r2SCAN+rVV10 with HSE06 band edges gives Pmmn Ag3Sn(100) on Fd-3m ZnGa2O4(111) (remark: this method failed a lab check: a barrier's change between two metals on one substrate) a barrier height ΦBn of 1.42 eV and a barrier height ΦBp of 2.99 eV.
r2SCAN+rVV10 predicts that P-3m1 MgCl2(0001) on R-3m Sr3V2O8(0001) has an ideal work of separation of 0.232 J m⁻², a shortest interatomic distance across the interface of 3.14 Å and an interface dipole Δ of 0.0474 eV.